First-principles data

* ZnCu2Ni (space group P4/mmm, tetragonal), (111) slab: PET-MAD transition-state energy for H2 dissociation (MLIP energies and geometries) -0.56 eV, machine learning force field (MLFF) energy of nondissociative H2 adsorption at MLFF-relaxed geometries -0.60 eV, H2 dissociation final-state energy E_FS (adjacent fragments, ML potential energies and geometries) -1.23 eV